DFT results

compound, symmetry, theory, result
tetragonal ScZr5Zn4, "P4/mmm, #123", DFT-r2SCAN, Fermi-level DOS projected onto Sc 3d orbitals (per eV per Sc atom) 0.74; Fermi-level DOS projected onto Zr 4d orbitals (per eV per Zr atom) 0.58; Fermi-level DOS projected onto Zn 3d orbitals (per eV per Zn atom) 0.006
rhombohedral Sb2Po2Se, "R-3m, #166", r2SCAN+rVV10, Fermi-level DOS projected onto Sb 5s orbitals (per eV per Sb atom) 0.00; Fermi-level DOS projected onto Sb 5p orbitals (per eV per Sb atom) 0.001; Fermi-level DOS projected onto Po 6p orbitals (per eV per Po atom) 0.001; Fermi-level DOS projected onto Se 4p orbitals (per eV per Se atom) 0.001
tetragonal Ca2AlSi2, "P4/mbm, #127", DFT-r2SCAN, Fermi-level DOS projected onto Ca 3d orbitals (per eV per Ca atom) 0.44; Fermi-level DOS projected onto Al 3p orbitals (per eV per Al atom) 0.27; Fermi-level DOS projected onto Si 3p orbitals (per eV per Si atom) 0.33
rhombohedral La8Sb3Te4Se, "R-3m, #166", r2SCAN+rVV10, Fermi-level DOS projected onto Se 4p orbitals (per eV per Se atom) 0.037
hexagonal MoSn2, "P6222, #180", DFT-r2SCAN, Fermi-level DOS projected onto Mo 4d orbitals (per eV per Mo atom) 0.74; Fermi-level DOS projected onto Sn 5s orbitals (per eV per Sn atom) 0.020; Fermi-level DOS projected onto Sn 5p orbitals (per eV per Sn atom) 0.18
rhombohedral Sn3Sb4, "R-3m, #166", r2SCAN+rVV10, Fermi-level DOS projected onto Sn 5s orbitals (per eV per Sn atom) 0.059; Fermi-level DOS projected onto Sn 5p orbitals (per eV per Sn atom) 0.36; Fermi-level DOS projected onto Sb 5s orbitals (per eV per Sb atom) 0.034; Fermi-level DOS projected onto Sb 5p orbitals (per eV per Sb atom) 0.21
monoclinic Ca2Mg3Au2, "C2/m, #12", DFT-r2SCAN, Fermi-level DOS projected onto Ca 3d orbitals (per eV per Ca atom) 0.46; Fermi-level DOS projected onto Au 5d orbitals (per eV per Au atom) 0.033
orthorhombic La2Au2Ge3, "Cmcm, #63", DFT-r2SCAN, Fermi-level DOS projected onto La 5d orbitals (per eV per La atom) 0.36; Fermi-level DOS projected onto La 4f orbitals (per eV per La atom) 0.083; Fermi-level DOS projected onto Au 5d orbitals (per eV per Au atom) 0.059; Fermi-level DOS projected onto Ge 4s orbitals (per eV per Ge atom) 0.029; Fermi-level DOS projected onto Ge 4p orbitals (per eV per Ge atom) 0.16
tetragonal Cu3NbO4, "I-42m, #121", DFT-r2SCAN, Fermi-level DOS projected onto Cu 3d orbitals (per eV per Cu atom) 0.079; Fermi-level DOS projected onto Nb 4d orbitals (per eV per Nb atom) 0.004; Fermi-level DOS projected onto O 2p orbitals (per eV per O atom) 0.015
orthorhombic CeIr2B2, "Fddd, #70", DFT-r2SCAN, Fermi-level DOS projected onto Ce 5d orbitals (per eV per Ce atom) 0.65; Fermi-level DOS projected onto Ce 4f orbitals (per eV per Ce atom) 0.87; Fermi-level DOS projected onto Ir 5d orbitals (per eV per Ir atom) 0.28; Fermi-level DOS projected onto B 2p orbitals (per eV per B atom) 0.17
Ir2FeGa, P4/mmm, DFT-r2SCAN, Fermi-level DOS projected onto Ir 5d orbitals (per eV per Ir atom) 0.21; Fermi-level DOS projected onto Fe 3d orbitals (per eV per Fe atom) 0.48; Fermi-level DOS projected onto Ga 4s orbitals (per eV per Ga atom) 0.011; Fermi-level DOS projected onto Ga 4p orbitals (per eV per Ga atom) 0.074
hexagonal Sr2Pd6P3, "P-62m, #189", DFT-r2SCAN, Fermi-level DOS projected onto Sr 4d orbitals (per eV per Sr atom) 0.15; Fermi-level DOS projected onto Pd 4d orbitals (per eV per Pd atom) 0.18; Fermi-level DOS projected onto P 3p orbitals (per eV per P atom) 0.24